First-principles data

Calculations on Cu(C2SO4F3)2·4H2O (P-1) with r2SCAN+U+rVV10 yield an abs(C_Q) for S of 18.6 MHz and a position of the highest-frequency peak in the sulfur NQR spectrum of 9.30 MHz.